Calculated properties

* TiNb3Zn intermetallic in I4mm: r2SCAN meta-GGA ρ_calc 7.66 g/cm^3, energy above the lowest-energy combination of other phases 50 meV per atom, E_coh 5.15 eV per atom, density of states at the Fermi level 1.16 per eV per atom
* potassium barium silver telluride (KBa6Ag3Te14) in P6_3/mcm: HSE06 hybrid DFT calculated E_gap 1.47 eV
* Ga2GeSbAs in Imm2, wavelength: 850, thickness: 800, diameter: 10, bias: 2.8, gap: HSE06, bands: hse06: a photodiode's simulation (drift-diffusion, with HSE06's gap and carriers and r2SCAN+rVV10's spectrum) photodiode 3 dB bandwidth 85.98 GHz, QE (λ = 850 nm) 96 %, bandwidth-efficiency product 82.47 GHz, saturation photocurrent density 27822.8 A/cm²
* Sr8Be2GeSi5B4O28 in P1, no spin: r2SCAN meta-GGA calculated E_gap 5.37 eV